Simulation summary

| compound | symmetry | case | functional | result |
|---|---|---|---|---|
| yttrium platinum antimonide Y2Pt9Sb | P4/mmm | Lu substitutional on Y, 1 in 4 | r²SCAN | lattice parameter a 4.074 angstrom; length of lattice vector c 12.21 angstrom; doped-site bond distance d_avg, averaged over the 12 nearest neighbours 2.879 angstrom; relative change in mean atomic volume -0.536 % |
| Cr3Ni | Pm-3n | Pt substituting for Ni, 1 in 8 | r²SCAN | lattice parameter a 4.483 angstrom; doped-site bond distance d_avg, averaged over the 12 nearest neighbours 2.578 angstrom; relative change in mean atomic volume 1.635 % |